First-principles data

amorphous Si3N4 with 4.3 NH2 and 4.3 NH per nm², reaction RuO4 → RuO4* (in which the surface's Si-N bond parts) at a full inhibitor layer of butyltrihydroxysilane (bound by Si(nBu)(OH)3 + NH2* → SiC4H11O3* + NH3; 3.4 per nm²), less one molecule per cell,, 1.16 nm² cell; optB88-vdW//r2SCAN+rVV10 (remark: not checked against measurements; a structure isn't fully relaxed; from a constrained structure, not a true saddle; its edge-sharing tetrahedra may be unusually reactive; one patch of a glass that a learned potential made; other bonds change too; the reference layer relaxed to a lower form; the slab has a lower form); transition-state energy (relative to the separated reactants): 3.60 eV; activation barrier (from the adsorbed state): 4.55 eV; shift of the transition-state energy by the inhibitor (inhibited less uninhibited surface, each at its best site): 3.41 eV
dissociation of adsorbed CH<sub>2</sub>NH into CH<sub>2</sub>N* and H* on Si-terminated t-MoSi<sub>2</sub>(112) (tetragonal); harmonic transition-state theory on r2SCAN+rVV10//rev-vdW-DF2 (remark: the same calculation in rev-vdW-DF2 missed its lab check on barriers); log10 of the forward rate constant in s⁻¹ (200 °C): -0.1; log10 of the forward rate constant in s⁻¹ (300 °C): 2.2; log10 of the forward rate constant in s⁻¹ (400 °C): 3.7; log10 of the backward rate constant in s⁻¹ (300 °C, per site at unit coverages): 0.1; log10 of the reaction probability per collision from the gas (300 °C): 0.0
Al<sub>2</sub>O<sub>3</sub> (aluminum oxide), primary knock-on oxygen atom, corundum phase, 190 atoms, 0 K, one run, recoil atom 4-fold coordinated by Al, initial kinetic energy 35.7 eV, directed ≈3° from antiparallel to the vector to one coordinating atom, 45° from the vector to another and 60° from the c direction, along a line passing 1.0 Å from the O atom 4.5 Å in front; r2SCAN molecular dynamics; time of the highest potential energy: 44.2 fs; distance of the struck atom from its site (at the highest potential energy): 4.92 Å; closest Al-Al approach in the cell: 2.30 Å; closest Al-O approach in the cell: 1.45 Å; closest O-O approach in the cell: 1.28 Å
Al_Hf–V_O complex at the head-to-tail 90° (011) domain wall in orthorhombic Pca21 HfO<sub>2</sub>, a twin that exchanges b and c, by the operation (a,c,b), charge +1, defect at (0, 0, 0) and (0.25, -0.25, -0.25) of the non-polar parent's cell, 3-fold O site, one defect per 74 Å² of wall, wall moving with oxygen staying in its cation tetrahedron; PBEsol on r2SCAN+rVV10 geometries (remark: not checked against measurements; the periodic cell distorts the wall's potential step; the wall slides freely from some places; only estimated from the clean wall's barrier; uncorrected for its images' field, which can attract the wall); highest overall climb for the wall to pass the defect (easier direction): 0.861 eV; highest overall climb for the wall to pass the defect (harder direction): 0.861 eV
bare a-InGaZnO<sub>4</sub>, Si atom (bonded to 2 H and 2 Cl) of intact adsorbed SiH2Cl2, adsorbate coverage of 0.86 per nm²; r2SCAN on r2SCAN+rVV10 geometries (remark: one small patch, and a learned potential made the glass; at best metastable, as a reacted form is lower); Bader charge of Si (ground state): 2.71 e; Bader charge of Si (with the core hole, counting its charge): 1.84 e; adsorbate's gain of Bader electrons with the core hole (which overstates the charge transfer): 0.18
gaseous Sn(allyl), name: (allyl)tin; ωB97M-V without VV10//ωB97X-D3(BJ); dipole moment: 0.70 D
cubic yttria (No. 206), N substitutional on O (NO), charge 0, spin 1/2, about C1 symmetry, nucleus: O with 4 Y at 2.26 to 2.33 Å, 3.04 Å from the atom with the most spin; HSE06 hybrid DFT; isotropic ¹⁷O hyperfine coupling a: -8.72 MHz; axial ¹⁷O hyperfine coupling b (A∥ = a + 2b): -4.60 MHz; quadrupole coupling eQVzz/h of ¹⁷O: 0.65 MHz; field-gradient asymmetry η: 0.61; net spin on the atom (in its Voronoi cell): 0.026 electrons; net s spin on the atom (in its PAW sphere): 0.001 electrons
amorphous SiO<sub>2</sub> with 4.1×10¹⁴ OH/cm², reaction O-H* + InMe3 → O-InMe2* + CH4 (InMe3 = trimethylindium), slab cell with a surface area of 1.45 nm²; r2SCAN+rVV10 (remark: one patch of a glass that a learned potential made; the slab has a lower form); length of the new In-O bond in the product: 2.24 Å
cubic boron nitride, C–vacancy defect pair (CB–VB), charge -2, atom: C with 4 N at 1.39 to 1.57 Å, part of the defect; r2SCAN ΔSCF (remark: such values missed their lab check); core-level C 1s binding-energy shift (relative to C on N's site at charge -1): 7.39 eV; initial-state part of the C 1s shift (relative to C on N's site at charge -1): 7.60 eV; final-state (screening) part of the C 1s shift (relative to C on N's site at charge -1): -0.21 eV
unsupported (001) slab of rutile SnO<sub>2</sub> (space group P42/mnm) containing 10 cation layers, uncovered surfaces; r2SCAN+rVV10 (remark: not checked against measurements; the k-mesh can miss a band edge); electron affinity (from the bulk band edge, mean of both faces): 4.83 eV
N dangling bond (backed by three Ga) near the interface of Si<sub>3</sub>N<sub>4</sub> on the polar faces of GaN, 0.9 Å into the GaN from interface 2, the N face, (000-1), of GaN against Si3N4, total charge 0, reaction: N-H → bare N + H on a nearby anion; r2SCAN + transition-state theory with a kT/h prefactor (remark: one path at one site in one model; not checked against measurements); log10 of the zero-point-corrected forward rate per second (at 125 °C): 9.1; log10 of the zero-point-corrected forward rate per second (at 400 °C): 10.9; log10 of the zero-point-corrected reverse rate per second (at 125 °C): 10.6; log10 of the zero-point-corrected reverse rate per second (at 400 °C): 11.8
clean (10-10) surface of AlN, C atom (bonded to H and 2 C; C-C 1.38 to 1.39 Å; one of 2 alike) of intact adsorbed pyridine, adsorbate coverage of 1.08 per nm²; HSE06 ΔSCF on r2SCAN+rVV10 geometries (remark: not checked against measurements; less sure, as electrons probably drifted into a level that the hole pulls down); core-level C 1s binding-energy shift (relative to C bonded to H and 2 C in gaseous pyridine, 1.39 and 1.39 Å from its heavy neighbours): 0.24 eV
substitutional Sb at a top-layer Si site of the Si-terminated tetragonal WSi<sub>2</sub>(112) surface; rev-vdW-DF2 (remark: this method missed its lab check on pure metals); substitution energy (Sb taken from gaseous SbH3 minus 3/2 H2, Si returned to solid Si): -2.22 eV; segregation energy (from the like site 4.4 Å deep, negative if this site is favored): -2.75 eV
orthorhombic intermetallic La<sub>5</sub>Ni<sub>2</sub>Al<sub>3</sub> (No. 63), relaxed using the r2SCAN functional, b the shortest axis and a the longest; LAK + Boltzmann transport with a constant mean free path (remark: the same calculation in r2SCAN missed its lab check; the mean Hall coefficient's sign depends on the scattering that is assumed); ordinary weak-field Hall coefficient at 295 K (negative if electron-like) (field along a): 5.53 ×10⁻¹⁰ m³/C; ordinary weak-field Hall coefficient at 295 K (negative if electron-like) (field along b): -1.14 ×10⁻¹⁰ m³/C; ordinary weak-field Hall coefficient at 295 K (negative if electron-like) (field along c): 3.63 ×10⁻¹⁰ m³/C; ordinary weak-field Hall coefficient at 295 K (negative if electron-like) (averaged over directions): 2.67 ×10⁻¹⁰ m³/C
reaction Rh(cyclo[CH2CH2CHCHCH2CHCHCH])(Cp)* → Rh(Cp)* + cyclo[CH2CH2CHCHCH2CHCHCH]* on Rh(111); harmonic transition-state theory on rev-vdW-DF2 (remark: this method missed its lab check on barriers; a bond is so stretched that an adsorbate may be little more than its pieces; close to its periodic image, so may depend on the cell's size; DFT didn't follow the whole path; the saddle is mainly another motion than the bond's breaking); log10 of the forward rate constant in s⁻¹ (200 °C): 2.2; log10 of the forward rate constant in s⁻¹ (300 °C): 3.9; log10 of the forward rate constant in s⁻¹ (400 °C): 5.1
isolated Re atom on substrate-free 1T-SnS<sub>2</sub> single layer with a cross-layer S vacancy pair on nearest-neighbour top and bottom sites, as adsorbed, periodic sheet model with 46 atoms; r2SCAN+rVV10; highest filled level relative to the vacuum (on the atom's side): -6.05 eV; lowest empty level relative to the vacuum (on the atom's side): -5.29 eV